wurtzite GaN [P63mc], Ge on N's site, charge 0, spin 1/2, about C1 symmetry, nucleus: Ge with 4 Ga at 2.24 to 2.33 Å, part of the defect and with the most spin by r²SCAN on HSE06 geometries -> quadrupole coupling eQVzz/h of ⁷³Ge -116 MHz, net spin on the atom (in its Voronoi cell) 0.381 electrons
low-density amorphous InGaZnO4 (5.24 g/cm³), O atom (bonded to 3 In and 1 Zn; to 2 In and 2 Zn without the defect; 2.54 Å from the defect) at an O vacancy holding one H (charge -1; as H on metal; the missing O was bonded to 2 In and 1 Zn; nearest metals In at 1.6 Å, In at 1.8 Å, Zn at 2.2 Å, Zn at 2.6 Å and In at 3.4 Å) by r2SCAN meta-GGA (remark: not checked against measurements; a learned potential made the glass; metals trap two of the electrons, and in HSE06 such forms are almost never as stable as charge +1; without the cell's charged background, about 0.2 eV higher per unit of positive charge; with the core hole its sign may differ) -> initial-state O 1s binding-energy shift (relative to its element's mean in the defect-free film) 0.01 eV, initial-state O 1s binding-energy shift (relative to the same atom without the defect) 0.31 eV